TeSeO4 (space group #46), -1.5% equibiaxial strain in (100) | DD-r²SCANH | calculated smallest direct gap: 4.825 eV
La2OSeF2 (space group R-3m), at 8 GPa | AM05 | calculated smallest direct gap: 3.144 eV
HfSn2SiO8 (space group Pmmn) | HSE06 | calculated smallest direct gap: 3.717 eV | median energy of the optical transitions: 11.49 eV
rock salt thallous chloride, -2% equibiaxial strain in (110) | QSGW | calculated smallest direct gap: 3.963 eV; vs measured: unstrained TlCl (Pm-3m): smallest direct gap = 3.42 eV